Calculated properties

Q: What does GGA-PBE give for Pd2Ag5Cd (space group I4/mmm)?
A: The mean atomic volume is 17.4 Å^3/atom.

Task: estimate the r²SCAN+rVV10 result for Li₃Ge₄Br₁₁ (space group P1̄).
Answer: mean atomic volume 27.6 Å^3/atom